Simulation summary

Within RPBE on r2SCAN+rVV10 geometries, one Ca atom on free-standing pristine monolayer 1T-HfSe2 (remark: not checked against measurements; may not be converged) is found to have a through-plane migration barrier across the sheet from the landing site of 3.93 eV.
Within DFT-PBEsol, wurtzite Al0.75Sc0.25N with Zn on 12.5% of the cation sites and compensating vacancies on 4.17% of the N sites (zero external stress, single Al30Sc12Zn6N46 SQS cell, concerted ferroelectric switching via layered hexagonal geometry) (remark: the same calculation in r2SCAN+rVV10 missed its lab check; real films switch at far lower fields) is found to have an intrinsic coercive field from the maximum slope of the switching path, forward of 9.5 MV/cm and an intrinsic coercive field from the maximum slope of the switching path, backward of 9.2 MV/cm.
Within PBEsol + non-self-consistent spin-orbit coupling on rescaled r2SCAN geometries, a free-standing (110) slab, 0.22 nm thick, of Mo [Im-3m, No. 229] (1 atom thick, at 300 K, current in the [001] direction) (remark: not checked against measurements; the relaxation wasn't fully converged; functionals differ widely on its moments) is found to have a G_ball/W of 10.9 G₀/nm, a Sharvin conductance per unit area of 3.82 ×10¹⁵ S/m², a (G_bal/A)/(G_bal/A)_bulk of 2.95 and a conductivity relative to bulk at the same constant relaxation time of 2.31.
Within PBE0-D3(BJ)//ωB97X-D3(BJ), gaseous Zr(OEt) (name: ethoxozirconium) (remark: not checked against measurements) is found to have a first vertical ionization energy of 5.74 eV, an adiabatic ionization energy (AIE) of 5.69 eV, an EA_vert of 0.42 eV, an EA_ad of 0.52 eV and a first VDE of the corresponding monoanion of 0.63 eV.
Within transition-state theory on optB88-vdW//r2SCAN+rVV10, the reaction Ru(EtCp)2 → C14H17Ru* + H* (by C-H scission, and then H2O leaves to the gas; Ru(EtCp)2 = bis(ethylcyclopentadienyl)ruthenium) at a full inhibitor layer of bis(dimethylamino)dimethylsilane (bound by SiMe2(NMe2)2 + H* → SiC4H12N* + C2H7N; 1.4 per nm²) on Cu2O(100) with 5.6 bridging OH/nm² (model of native copper oxide) (supercell area 1.43 nm², p_gas = 10 Pa) (remark: not checked against measurements; with estimated vibrations) is found to have an activation energy for reaction out of the adsorbed state from the Arrhenius equation at 250 °C of 1.50 eV, a log10[k(250 °C)/s⁻¹] for the adsorbed precursor state reacting of -1.5, a log10 of the backward rate constant (s⁻¹) at 250 °C of 10.5, a −kB d ln k_des/d(1/T) of the gaseous product at 250 °C of 0.61 eV, a lg(k_des/s⁻¹) for gaseous product desorption, T = 250 °C of 10.6 and a log10 of the reactive sticking coefficient at 250 °C of -11.3.
The reaction HCl(g) → HCl(surface, split or whole) on reorganized amorphous Al2O3 surface with OH termination after HCl adsorption to a coverage of 1.8 nm⁻² (surface area of 1.11 nm² per cell) was studied in rev-vdW-DF2//r2SCAN+rVV10 (remark: not checked against measurements; a rebuilt layer, which a real surface needn't reach; one patch of a glass that a learned potential made), where its average reaction energy from zero to this coverage equals -1.20 eV and its ΔEr averaged over the coverage interval starting at 0.9 nm⁻² and ending at this coverage equals -1.28 eV.
Within RPBE, a single Cu adatom on the Cu_0.75Ti_0.25 surface alloy on Cu(100) (alloyed in the top layer only) (remark: not checked against measurements; the added element's arrangement is assumed) is found to have an activation energy for adatom hopping along the easiest direction of 0.466 eV and an activation barrier for atomic exchange between the adatom and the surface layer of 0.292 eV.
B_i diffusion in bixbyite In2O3 (path: the lowest for long-range travel, charge +3) was studied in DFT-r2SCAN (remark: not checked against measurements), where its migration barrier Em equals 1.78 eV.
Within CCSD(T)//ωB97X-D3(BJ), the gas-phase dissociation ZnMeI → ZnMe + I (remark: not checked against measurements) is found to have a D_0 of 3.50 eV.
Within transition-state theory on rev-vdW-DF2//r2SCAN+rVV10, the reaction C3H8(g) → CH(CH3)2* + H* (dissociative adsorption; CH(CH3)2 goes to the Ga adatom and H to the N rest atom) at an adatom and the nearest rest atom (bare Ga and bare N) on clean GaN(000-1) with a 2×2 Ga-adatom reconstruction (A = 1.05 nm² per surface cell) (remark: r2SCAN+rVV10 missed its lab check on barriers) is found to have a log10 of the reaction rate per free site in s⁻¹ from the gas at 1 Torr and 700 °C of -1.6, a log10 of the reaction rate per free site in s⁻¹ from the gas at 1 Torr and 900 °C of -0.9, a log10 of the reaction rate per free site in s⁻¹ from the gas at 1 Torr and 1100 °C of -0.4, a log10 of the rate constant in s⁻¹ from the adsorbed state at 700 °C of 7.4, a log10 of the rate constant in s⁻¹ from the adsorbed state at 900 °C of 8.3 and a log10 of the rate constant in s⁻¹ from the adsorbed state at 1100 °C of 8.9.
SiF4/CoSi2(111) (Si-terminated) was studied in detailed balance with unit sticking on optB88-vdW//rev-vdW-DF2 (remark: the same calculation in rev-vdW-DF2 missed its lab check on binding energies), where its log10 of the desorption rate constant in s⁻¹ at 200 °C equals 12.4, its log10 of the desorption rate constant in s⁻¹ at 300 °C equals 12.7 and its log10 of the desorption rate constant in s⁻¹ at 400 °C equals 12.9.
Si (Fd-3m) with B on 1.56% of the Si sites (7.7×10²⁰ cm⁻³) (periodic array of neutral dopants, at the undoped r2SCAN lattice, no spin-orbit coupling) was studied in LAK on r2SCAN geometries (remark: not checked against measurements), where its EF depth below EV (undoped host in the RBA, same hole density p) equals 0.254 eV and its Fermi-level DOS of the undoped crystal in the rigid-band approximation (RBA) at the same hole density p equals 4.8e+21 per eV per cm³.
Within one-shot HSE06 on r2SCAN+rVV10 orbitals and geometries, an unsupported (111) nanosheet comprising 5 cationic layers of m-ZrO2 (P21/c) (each surface carrying 1 added HCl per 49 Å²) (remark: not checked against measurements) is found to have an E_surf (mean of both faces, relative to the crystal and free HCl at 0 K) of 0.68 J/m^2, an E_rel w.r.t. monoclinic P21/c bulk and HCl(g) at 0 K of 209.7 meV per cation and a binding energy per adsorbed HCl relative to the pristine film (negative for favorable binding) of -1.735 eV.
Within DFT-PBEsol, the band of the bend of OH bonded to two Hf (mixed with the Hf-O stretch of OH bonded to two Hf; the 5th highest in wavenumber of 5 such; one mode per cell) at the reacting site after the step (O)2HfCl2* + H2O → (O)2HfCl(OH)* + HCl (earlier: HfCl4 binds at O-H and loses Cl as HCl, then the grafted group loses Cl as HCl to another O-H) on hydroxylated m-HfO2(-111) surface (OH coverage: 2.3 nm⁻² terminal, 2.3 nm⁻² bridging) (in-plane cell area of 1.3 nm²) (remark: not checked against measurements; the product may have lower forms) is found to have an IR intensity per cell with the field normal to the surface of 13 km/mol.
Within rev-vdW-DF2//r2SCAN+rVV10, the removal of one surface atom as Ni(g) on H-covered NiAl(110) at a coverage of 1.1 H atoms/nm², starting from the clean surface (surface area of 0.92 nm² per cell) (remark: not checked against measurements; an upper bound) is found to have a minimum removal energy over the sites sampled, any ligands coming from the surface of 5.81 eV.
Within r2SCAN-D4/SMD//B3LYP-D4, the step [Al(OH)3(NH2)]⁻ + H2O → [Al(OH)4]⁻ + NH3 in aqueous medium (un-ionized molecules at 1 M in pure water, without explicit solvation) (remark: checked against only a few measurements) is found to have a Gibbs free energy of reaction at 25 °C of -76.9 kJ mol⁻¹.
The reaction PH2(tBu) → PH2* + tBu* (PH2(tBu) = (tert-butyl)phosphine) on bare Si(100), with buckled dimers (p(2×2)) (1.18 nm² cell, gas at 10 Pa) was studied in transition-state theory on r2SCAN+rVV10 (remark: this method missed its lab check on sticking probabilities; a higher saddle may lie on the way; a lower path may exist; with estimated vibrations), where its log10 of the frequency factor for reaction of the adsorbed molecule in s⁻¹ at 250 °C equals 12.9 and its log10[k(250 °C)/s⁻¹] for the adsorbed precursor state reacting equals -1.8.
gaseous RuI (name: ruthenium monoiodide) was studied in ωB97M-V//ωB97X-D3(BJ) (remark: not checked against measurements; probably a little low, as the bonds to iodine come out too short), where its EA_vert equals 1.31 eV.
Within HSE06-D3(BJ) on r2SCAN+rVV10 geometries, an AbA-BcB-CaC-stacked WSe2/MoSe2/WSe2 heterotrilayer (bottom layer first) (atomic planes listed from the bottom, A/B/C for anions, layers strained to share one in-plane unit cell) (remark: not checked against measurements) is found to have a ΔV (top vacuum − bottom vacuum) of -91.4 mV and an out-of-plane dipole moment per unit area P_2D (positive upward) of -0.809 pC/m.
a MoS2–WS2–MoS2 trilayer slab with atomic planes in the sequence AbA BcB CbC from bottom to top (atomic planes listed from the bottom, A/B/C for anions, layers strained to share one in-plane unit cell) was studied in rev-vdW-DF2 with spin-orbit coupling (remark: not checked against measurements), where its VBM at Γ relative to the vacuum level above equals -5.519 eV, its fraction of the VBM probability density in layer 1 from the bottom equals 17 %, its fraction of the VBM probability density in layer 2 from the bottom equals 65 %, its fraction of the VBM probability density in layer 3 from the bottom equals 18 %, its energy of the conduction band bottom at 0.53 of the Γ-to-K line with the top-side vacuum level set to zero equals -4.499 eV and its proportion of the conduction-band-edge state localised in layer 1 from the bottom equals 47 %.
Within DFT-HSE06, L21 Ni2HfSn (structure optimized with r2SCAN) is found to have a specific Sharvin conductance, (001) plane of 0.457 ×10¹⁵ S/m², a specific Sharvin conductance, (110) plane of 0.476 ×10¹⁵ S/m² and a specific Sharvin conductance, (111) plane of 0.495 ×10¹⁵ S/m².
polar orthorhombic (Pca21) ZrO2 with La on 6.25% of the cation sites, Ce on 3.12% of the cation sites and compensating vacancies on 1.56% of the O sites (stress-free, one quasi-random Zr29La2CeO63 cell, uniform polarization reversal with the polar and spacer layers swapping roles) was studied in r2SCAN+rVV10, where its transition-state cell volume normalised by the number of cation sites equals 34.87 Å³ and its calculated Eg (at the transition state) equals 2.52 eV.
Within PBEsol + Landauer transport, the (20-23)[1-210] symmetric tilt grain boundary in hcp Hf (remark: the same calculation in r2SCAN missed its lab check) is found to have an area-normalized resistance of 2.20 fΩ m², an average electron reflection coefficient of 54.8 % and a Landauer conductance per unit area of 0.2492 ×10¹⁵ S/m².
a free-standing (001) slab of polar orthorhombic (Pca21) Hf0.5Zr0.5O2 with 6 cation layers (polar c axis, alternating Hf/Zr planes, (1×2) surface cell, 1 O²⁻ added to the positive face and as many removed from the negative face per 53 Å²) was studied in r2SCAN+rVV10 (remark: not checked against measurements; it may have no barrier to the lower form; only metastable), where its percent change in the distance between cation planes 1 and 2 with respect to the bulk (counting from the positively polarized surface) equals 1.2 %, its percent change in the distance between cation planes 2 and 3 with respect to the bulk (counting from the positively polarized surface) equals -1.3 %, its percent change in the distance between cation planes 3 and 4 with respect to the bulk (counting from the positively polarized surface) equals -1.1 %, its percent change in the distance between cation planes 4 and 5 with respect to the bulk (counting from the positively polarized surface) equals 0.4 % and its percent change in the distance between cation planes 5 and 6 with respect to the bulk (counting from the positively polarized surface) equals 7.1 %.
Within ωB97X-D3(BJ), gaseous AlCl3(SMe2) (name: trichloro(dimethyl sulfide)aluminium) is found to have a Hirshfeld atomic charge of Al of 0.35 e, a q_Hirshfeld per Cl atom of -0.24 e and a Hirshfeld charge on the dimethyl sulfide ligand of 0.36 e.
Within B2GP-PLYP-D3(BJ)//ωB97X-D3(BJ), gaseous MoCl(CO)⁻ (quintet, anion of: carbonylchloromolybdenum) (remark: the triplet is spin-contaminated, so the true gap may differ much) is found to have a ΔE_elec(triplet − quintet) of 0.38 eV.
polar orthorhombic (Pca21) HfO2 with La on 12.5% of the cation sites and W on 6.25% of the cation sites (stress-free, one quasi-random Hf26La4W2O64 cell, uniform polarization reversal with the polar and spacer layers swapping roles) was studied in DFT (LDA) (remark: not checked against measurements), where its energy offset of the reversed-polarization state from the starting state, without dopant migration equals 14.0 meV per formula unit and its spontaneous polarisation along c, taken as half the switched charge equals 49.1 μC/cm².
An In atom (bonded to 6 O; 2.82 Å from the defect) at an O vacancy holding two H (charge +2; as one H on metal and a hydroxyl; the missing O was bonded to 3 In and 1 Zn; nearest metals In at 2.0 Å, Zn at 2.1 Å, In at 2.3 Å, In at 2.7 Å and Ga at 3.1 Å) in a-InGaZnO (In:Ga:Zn = 4:2:3) was studied in DFT-r2SCAN (remark: not checked against measurements; a learned potential made the glass; without the cell's charged background, about 0.2 eV higher per unit of positive charge; with the core hole its sign may differ), where its In 1s BE shift (initial state only) vs. mean In BE of the defect-free film equals 0.18 eV and its initial-state In 1s core-level binding energy shift relative to the same atom in the defect-free structure equals 0.15 eV.
The reaction NMe3 → C3H9N* (in which the surface's N-Si bond parts; NMe3 = trimethylamine) on NH2/NH-terminated amorphous Si3N4 (4.3 NH2/nm², 4.3 NH/nm²) (A = 1.16 nm² per cell) was studied in optB88-vdW//r2SCAN+rVV10 (remark: not checked against measurements; its edge-sharing tetrahedra may be unusually reactive; one patch of a glass that a learned potential made; other bonds change too; the slab has a lower form), where its reaction energy to the adsorbed products, relative to the separated reactants equals -0.59 eV.
Within PBEsol ΔSCF on r2SCAN+rVV10 geometries, an N atom (in C6H18HfN3; bonded to 2 C and Hf; one of 2 alike) of the adsorbed product of the step O-H* + Hf(NMe2)4 → O-Hf(NMe2)3* + HNMe2 on InGaZnO4 (amorphous, 6.9 surface OH per nm²) (adsorbate coverage of 0.86 per nm²) (remark: its lab check passed, but had no case like this; one small patch, and a learned potential made the glass; the surface is metastable, as it has a lower form; the product may have lower forms) is found to have a binding energy Eb of the nitrogen 1s level with respect to the vacuum level of the surface without adsorbates (calibrated to one measured line) of 402.52 eV.
Within r2SCAN+rVV10, zinc blende AlN with Be on 16.7% of the cation sites and Hf on 16.7% of the cation sites (stress-free, one quasi-random Al32Be8Hf8N48 cell) is found to have an effective CN of Al of 4.0, a d_mean(Al), bond length of 1.895 angstrom, an effective CN of Hf of 4.0, a d_mean(Hf), bond length of 2.030 angstrom, an effective CN of Be of 3.8 and a d_mean(Be), bond length of 1.828 angstrom.
Within PBEsol on HSE06 geometries, O on C's site next to interstitial F in 4H-SiC [P63mc] (4H polytype, charge 0, spin 1/2, on the quasi-cubic site of C, about Cs symmetry, nucleus: Si with 4 C at 1.89 to 1.90 Å, 3.3 Å from the atom with the most spin) (remark: the isotropic part lacks core polarization) is found to have a Si-29 contact hyperfine constant of -88.1 MHz and an anisotropic ²⁹Si hyperfine constant b (A∥ = a + 2b) of -1.62 MHz.